Calculated properties

At the DFT-r2SCAN level, Lu5Si3 [P6_3/mcm] shows a Lu 5d orbital occupancy per atom of 2.1, a lutetium 5d band centre (filled states only, Fermi level at zero) of -2.31 eV, a Lu 4f orbital occupancy per atom of 14, a lutetium 4f band centre (filled states only, Fermi level at zero) of -4.89 eV, a Si 3p orbital occupancy per atom of 3.1 and a silicon 3p band centre (filled states only, Fermi level at zero) of -2.41 eV.
According to DFT-r2SCAN, Ni8Ir2Ga [C2/m] has a Ga 4p orbital occupancy per atom of 2.7 and a gallium 4p band centre (filled states only, Fermi level at zero) of -4.34 eV.
According to DFT-r2SCAN, Y2Cu12Al5 [R-3m] has an Y 4d orbital occupancy per atom of 2.2, an yttrium 4d band centre (filled states only, Fermi level at zero) of -2.27 eV, a Cu 3d orbital occupancy per atom of 9.7, a copper 3d band centre (filled states only, Fermi level at zero) of -3.27 eV, an Al 3p orbital occupancy per atom of 2.7 and an aluminum 3p band centre (filled states only, Fermi level at zero) of -3.88 eV.
According to r2SCAN+rVV10, C17H16ClNO [P2_1] has a C 2p orbital occupancy per atom of 2.8, an occupied C 2p band centre relative to the VBM of -4.86 eV, a H 1s orbital occupancy per atom of 0.7, an occupied H 1s band centre relative to the VBM of -5.78 eV, an O 2p orbital occupancy per atom of 4.7 and an occupied O 2p band centre relative to the VBM of -3.09 eV.
At the DFT-r2SCAN level, Sc4InN2S [P-6m2] shows a Sc 3d orbital occupancy per atom of 1.6, a scandium 3d band centre (filled states only, Fermi level at zero) of -2.83 eV, an In 5s orbital occupancy per atom of 1.2, an indium 5s band centre (filled states only, Fermi level at zero) of -5.16 eV, an In 5p orbital occupancy per atom of 2.3 and an indium 5p band centre (filled states only, Fermi level at zero) of -2.14 eV.
At the r2SCAN+rVV10 level, yttrium sulfide [Ia-3] shows an Y 4d orbital occupancy per atom of 1.7, a S 3p orbital occupancy per atom of 4.8 and an occupied S 3p band centre relative to the VBM of -1.72 eV.
According to DFT-r2SCAN, MnFe3Al4 [P4/mmm] has a Mn 3d orbital occupancy per atom of 5.8, a manganese 3d band centre (filled states only, Fermi level at zero) of -2.20 eV, a Fe 3d orbital occupancy per atom of 6.8, an iron 3d band centre (filled states only, Fermi level at zero) of -2.75 eV, an Al 3p orbital occupancy per atom of 2.5 and an aluminum 3p band centre (filled states only, Fermi level at zero) of -4.04 eV.
According to r2SCAN+rVV10, Bi3AuSe2 [P-3m1] has a Bi 6s orbital occupancy per atom of 1.9, a bismuth 6s band centre (filled states only, Fermi level at zero) of -10.79 eV, a Bi 6p orbital occupancy per atom of 2.8, a bismuth 6p band centre (filled states only, Fermi level at zero) of -3.32 eV, an Au 5d orbital occupancy per atom of 9.6 and a gold 5d band centre (filled states only, Fermi level at zero) of -5.03 eV.
At the DFT-r2SCAN level, URh2Si2 [I4/mmm] shows a U 6d orbital occupancy per atom of 2.8, a uranium 6d band centre (filled states only, Fermi level at zero) of -3.35 eV, a U 5f orbital occupancy per atom of 2.9, a uranium 5f band centre (filled states only, Fermi level at zero) of -0.85 eV, a Rh 4d orbital occupancy per atom of 8.3 and a rhodium 4d band centre (filled states only, Fermi level at zero) of -3.57 eV.
At the DFT-r2SCAN level, NiTi2S4 [C2/m] shows a Ni 3d orbital occupancy per atom of 8.7, a nickel 3d band centre (filled states only, Fermi level at zero) of -2.38 eV, a Ti 3d orbital occupancy per atom of 2.8, a titanium 3d band centre (filled states only, Fermi level at zero) of -3.31 eV, a S 3p orbital occupancy per atom of 4.6 and a sulfur 3p band centre (filled states only, Fermi level at zero) of -4.33 eV.
According to DFT-r2SCAN, Ba3Ni(CN)3 [P6_3/m] has a N 2p orbital occupancy per atom of 3.9 and a nitrogen 2p band centre (filled states only, Fermi level at zero) of -6.40 eV.
At the DFT-r2SCAN level, Ti3Rh2Si3 [Cmcm] shows a Ti 3d orbital occupancy per atom of 2.9, a titanium 3d band centre (filled states only, Fermi level at zero) of -1.78 eV, a Rh 4d orbital occupancy per atom of 8.4, a rhodium 4d band centre (filled states only, Fermi level at zero) of -3.49 eV, a Si 3p orbital occupancy per atom of 3.0 and a silicon 3p band centre (filled states only, Fermi level at zero) of -3.77 eV.